{"formula": "CsInBiH", "sg": "P3m1", "xc": "WC", "calculated band gap Eg [eV]": 0.0}
{"formula": "BiGaSnTe", "sg": "R3m", "xc": "HSE06+D3(BJ)", "remark": "doubtful", "calculated lowest direct band-gap energy E_dir [eV]": 0.446}
{"formula": "ScNiP", "sg": "Pnma", "case": "(100)-oriented surface, 9.4 Å thin film", "xc": "DFT-PBEsol", "specific surface energy [J/m^2]": 2.3}
{"formula": "SrPb₂O₂Cl₂", "sg": "C2/m", "case": "two-dimensional crystal, 1 layer thick", "xc": "hybrid DFT (HSE06)", "CBM effective mass [m_e]": 0.49}
{"formula": "Zr₂CoGa", "sg": "P2₁/m", "xc": "MVS", "electronic DOS in a window of about ±0.2 eV centered on the Fermi energy [states/eV per atom]": 0.658}
{"formula": "AuAg₂", "sg": "I4/mmm", "case": "neutral Ag vacancy, simulation box of 27 atoms", "xc": "r2SCAN+SOC", "electronic DOS in a window of about ±0.4 eV centered on the Fermi energy [states/eV per atom]": 0.251}
{"formula": "TiCuAl", "sg": "I4mm", "case": "substitutional Zn on the Cu site, 1 out of 9", "xc": "DFT-PBEsol", "electronic DOS in a window of about ±0.4 eV centered on the Fermi energy [states/eV per atom]": 0.675}
{"formula": "BiSb₃SeTe₅", "case": "neutral Sb vacancy (site 3 of 3) in a sheet, simulation box of 20 atoms", "xc": "DFT-PBEsol", "remark": "doubtful", "workfunction [eV]": 4.4}
{"formula": "Ta₅Mo₃", "sg": "Pmm2", "case": "substitutional Nb on the Mo site (next to 2 Mo and 6 Ta), 1 out of 12", "xc": "DFT (r2SCAN)", "substitution energy [eV]": 0.4}
{"formula": "Co₂PtNi₂", "case": "(10-11)-oriented film, roughly 9 angstroms thick, using the ordered phase's crystallographic axes, outermost cobalt atoms replaced by manganese", "xc": "hybrid DFT (HSE06)", "workfunction [eV]": 4.3}
{"formula": "Fr2TlTaO4", "sg": "Imm2", "case": "neutral Ta vacancy, 32-atom cell, from the pure elements", "xc": "DFT-PBEsol", "energy of formation [eV]": 15.8}
{"formula": "MgCd2Te3", "sg": "Cmc21", "case": "(110) surface, 13.5 Å film", "xc": "DFT (r2SCAN)", "VBM depth below vacuum [eV]": 5.8}
{"formula": "PtAuCuIn", "sg": "I-4m2", "xc": "DFT-PBEsol", "electronic DOS in a window of about ±0.4 eV centered on the Fermi energy [states/eV per atom]": 0.302}
{"formula": "Fe₂ZnAl", "sg": "I4/mmm", "case": "substitutional Hg on the Zn site, 1 out of 9", "xc": "DFT (r2SCAN)", "remark": "doubtful: it includes the strain energy of another functional's geometry", "substitution energy [eV]": 1.3}
{"formula": "GeSiO₄", "sg": "P2₁/c", "case": "(001)-oriented surface, 9.4 Å thin film", "xc": "DFT-PBEsol", "VBM depth below vacuum [eV]": 7.2}
{"formula": "Ti₅Si", "sg": "R32", "case": "neutral N interstitial, Ti-rich case, periodic cell with 24 atoms", "xc": "DFT (LDA)", "remark": "doubtful: it includes the strain energy of another functional's geometry", "energy of formation [eV]": -3.4}
{"formula": "TiSn₂PtSe₈", "sg": "P2/m", "case": "neutral antisite Se on the Sn sublattice (site 2 of 2), simulation box of 24 atoms", "xc": "rev-vdW-DF2", "electronic DOS in a window of about ±0.4 eV centered on the Fermi energy [states/eV per atom]": 0.239}
{"formula": "Sc₆PtTe₂", "sg": "P-62m", "xc": "DFT-PBEsol", "electronic DOS in a window of about ±0.2 eV centered on the Fermi energy [states/eV per atom]": 1.212, "Hill shear modulus [GPa]": 31.40, "Hill-averaged Young's modulus [GPa]": 83.67, "c11 [GPa]": 117.9, "c12 [GPa]": 86.21, "c13 [GPa]": 55.74}
{"formula": "CoNi2Cu2", "sg": "P-3m1", "case": "(10-10) surface, 8.6 Å film", "xc": "DFT-PBEsol", "magnetic moment per atom [μ_B/atom]": 0.6}
{"formula": "BaMgAsF", "sg": "P4/nmm", "case": "(100)-oriented surface, 13.1 Å thin film", "xc": "N12-SX", "calculated lowest direct band-gap energy E_dir [eV]": 2.105}
{"formula": "Mg₃La", "sg": "P6₃/mmc", "case": "(0001)-oriented surface, 10.5 Å thin film", "xc": "vdW-DF-C09", "remark": "doubtful", "electronic DOS in a window of about ±0.2 eV centered on the Fermi energy [states/eV per atom]": 0.882}
{"formula": "KCuSe", "sg": "P63/mmc", "case": "neutral Cu-on-Se antisite, 24-atom cell", "xc": "DD-RSH-CAM", "remark": "doubtful", "net spin magnetization integrated over the cell [μB]": 0.500, "largest local magnetic moment (spin contribution) [μB]": 0.041}
{"formula": "RhPdAgIn", "sg": "F-43m", "case": "(110) surface, 4.5 Å film", "xc": "DFT (r2SCAN)", "specific surface energy [J/m^2]": 1.3}
{"formula": "In₂PN", "sg": "Pmc2₁", "xc": "DFT (r2SCAN)", "V/N [Å^3/atom]": 20}